formula, space group, case, theory, result
cubic ZnO2, -, "biaxial ε_∥ = +1%, (110) plane", PBEsol, strain energy 1.541 meV per atom; average in-plane stress (tensile positive) 2.551 GPa
tetragonal Al1 B1 Cu2 S4, I-4, "under biaxial strain of +1.6% in the (001) plane, other dimensions fixed", r2SCAN, strain energy 5.497 meV per atom; average in-plane stress (tensile positive) 3.274 GPa
B1 InN, -, [111] axis strained uniaxially by +1%, PET-OMAD-S (machine-learned potential), strain energy 1.140 meV per atom; uniaxial stress σ (positive in tension) 2.903 GPa
tetragonal Te1 Zr1, P4/nmm, "biaxial ε_∥ = -1.2%, (001) plane", r2SCAN+D3(BJ), strain energy 4.773 meV per atom; average in-plane stress (tensile positive) -2.599 GPa